Calculated properties

* H-passivated Si(001)-2×1, except at the reaction site, with a single subsurface Ga atom just below that site, reaction B2H6(g) → BH3* + BH3(g) (dissociative adsorption) at the two atoms of one dimer (bare Si and bare Si), 2.36 nm² surface cell: rev-vdW-DF2//r2SCAN+rVV10 (remark: r2SCAN+rVV10 missed its lab check on barriers; a lower path may exist; no saddle was found; the path ends above the lowest product, and the step's own rise may be far lower) effective energy barrier including the desorption step (largest climb from any state to any later state) 1.37 eV
* one additional Co atom in a low-density amorphous SiO2 network, net charge 0, mean of per-cell minimum-energy sites: DD-PBE0 on r2SCAN geometries (remark: not checked against measurements; the glass is a bond-switching model) solution energy relative to a free Co atom 0.87 eV
* protolytic elimination of HI from Ti(OH)I3 + H2O to form Ti(OH)2I2 in the gas phase: transition-state theory with Eckart tunneling on PW6B95-D3(BJ)//ωB97X-D3(BJ) (remark: the same calculation in ωB97M-V missed its lab check on rates; a structure keeps a stray imaginary mode) log₁₀[k∞(100 °C)/(cm³ molec⁻¹ s⁻¹)] -18.6, log₁₀[k∞(200 °C)/(cm³ molec⁻¹ s⁻¹)] -17.5, log₁₀[k∞(300 °C)/(cm³ molec⁻¹ s⁻¹)] -16.8, log₁₀[k∞(400 °C)/(cm³ molec⁻¹ s⁻¹)] -16.2
* Ta2N (P-31m, no. 162), vanadium dopant on a tantalum site, chemical potentials bounded by the elemental phases or spontaneous vacancy formation, competing compounds not considered: optB86b-vdW on r2SCAN geometries (remark: not checked against measurements) defect formation energy of dissolved V, Ta-rich chemical potentials, bulk V reference 0.21 eV, defect formation energy of dissolved V, N-rich chemical potentials, bulk V reference -1.34 eV
* clean InP(001)-(2×4), heterodimer-terminated, reaction H2Se(g) → SeH* + H* (dissociative adsorption; SeH goes to the In atom and H to the P atom) at the two atoms of one dimer (bare In and bare P), 2.77 nm² supercell: r2SCAN+rVV10 (remark: charges from the smooth valence density) Q_Bader (gas-derived atoms, transition state) -0.08 e, q_Bader of the atoms that came from the gas, with the products adsorbed -0.86 e
* fluorinated w-ZnO(10-10) (11.9 F/nm²), ligand transfer F* + CH3COCl → Cl* + CH3COF, which hands Cl to a top Zn atom (originally bonded to 4 F and 1 O), 1.34 nm² surface cell: rev-vdW-DF2//r2SCAN+rVV10 (remark: r2SCAN+rVV10 missed its lab check on barriers; a higher saddle may lie on the way; the barrier may be largely the molecule's release from another site; the surface is metastable, as it has a lower form) transition-state energy vs. reactants at infinite separation -0.21 eV, backward barrier from the adsorbed product state 0.66 eV
* monoclinic HfO2 (P21/c), Ca on Hf's site next to S on O's site, charge -1, spin 1/2, on the O site with 3 Hf at a mean 2.08 Å, about C1 symmetry, nucleus: Ca with 6 O at 2.19 to 2.40 Å and 1 S at 2.90 Å, part of the defect, 2.9 Å from the atom with the most spin: HSE (remark: this charge is never the stable one; the isotropic part lacks core polarization) A_iso(⁴³Ca) -2.18 MHz, anisotropic ⁴³Ca hyperfine constant b (A∥ = a + 2b) -0.95 MHz
* thermal ALD of CuAl2 on Al/Cu-terminated θ-CuAl2(101) from [CuI]3, then Al(CH3)3, then H2, doses: 10 Pa for 2 s then 100 Pa for 10 s then 100 Pa for 10 s, with 5 s purges: a mean-field microkinetic model on RPBE//rev-vdW-DF2 (worse than guessing on published processes) (remark: this model missed its lab check; growth may be false or begin too cold, as the functionals may put it too far downhill; growth from the precursor alone may be false; saturation is unsure, as dense layers rebuild the surface; unlimited, CVD-like growth from an endless supply of gas, off the film's composition, with solid C favoured; the amount may depend on the film's assumed reach) net GPC (Al, 400 °C) 70 atoms/nm², net GPC (Cu, 400 °C) 66 atoms/nm²
* FE Hf0.5Zr0.5O2(111) (Pca2_1) between (111)-oriented rhodium plates with no voltage across them, 6 cation planes thick, ordered alloy, fcc Rh strained to fit the film, abrupt single-domain model, polarization counted from cubic fluorite, with 1/2 H added for each outermost cation at its top interface, polarized toward the top interface: LDA on r2SCAN+rVV10 geometries (remark: not checked against measurements) Δ(E_CBM − EF) at the top interface relative to the stoichiometric termination 0.00 eV
* a-HfO2/a-In3GaZn2O8 stack, O atom (bonded to 2 Hf at 1.97 to 2.03 Å and 1 Zn at 2.16 Å; 5.2 Å from the defect's centre; 1.3 Å into the amorphous HfO2 from the interface) at an O vacancy with added 2 H (charge +2; 0.4 Å into the amorphous In3GaZn2O8 from the interface) in a stack: r2SCAN ΔSCF on HSE06 geometries (remark: atoms' shifts narrowly missed their lab check; one small model of the interface) O 1s core-level shift (CLS) referenced to the same atom in the defect-free cell 0.50 eV
* pristine Ir(111), band of the antisymmetric C-H stretch of CH2 bonded to C and Ir (one mode per cell) at the reacting site before the step ZnEt* → Zn* + Et* (earlier: ZnEt2 dissociates at its bond to Et), cell area 1.0 nm²: GGA-PBEsol (remark: not checked against measurements) infrared band strength per cell for out-of-plane polarisation 0.0 km/mol
* diffusion of the Mo self-interstitial along the coincidence interface of tetragonal MoSi2(110) with Ta-terminated WC-type TaN(0001), matched at 4:9 surface cells, rotated by 0.1°, TaN strained by 2.8% and 2.5%: r²SCAN (remark: this method missed its lab check; an idealized interface; may depend on the cell's width; the defect's lowest form includes an antisite, and might come apart) energy of the defect at the boundary minus that of the same defect in bulk MoSi2 -3.56 eV